First-principles data

Calculations on Ti2NiH2 in No. 139 with PET-OMat-S (machine-learned potential) (remark: without LO-TO splitting) yield a top zone-centre optical mode of 1278 cm-1. With MACE-MPA-0+D3(BJ) (machine-learned potential), we obtain for In4PAsSb2 in No. 160 (under 1.5 GPa) (remark: without LO-TO splitting) a top zone-centre optical mode of 299 cm-1. Calculations on Sr2MgS3 in No. 164 with rev-vdW-DF2 (remark: without LO-TO splitting) yield a top zone-centre optical mode of 311 cm-1. With PET-OMat-S (machine-learned potential), we obtain for HfHgS2 in P3m1 (remark: without LO-TO splitting) a top zone-centre optical mode of 317 cm-1. With DFT (r2SCAN), we obtain for Y5SbP4 in No. 71 ([010]–[001] shear strain: +4.5%) (remark: without LO-TO splitting) a top zone-centre optical mode of 307 cm-1. With optPBE-vdW, we obtain for Hf2W3Mn in No. 166 (remark: without LO-TO splitting) a top zone-centre optical mode of 294 cm-1. With hybrid DFT (HSE06), we obtain for SnZrCl6 in No. 148 (remark: without LO-TO splitting) a top zone-centre optical mode of 327 cm-1. With DFT (r2SCAN), we obtain for SrBaNBr in No. 166 (remark: without LO-TO splitting) a top zone-centre optical mode of 424 cm-1.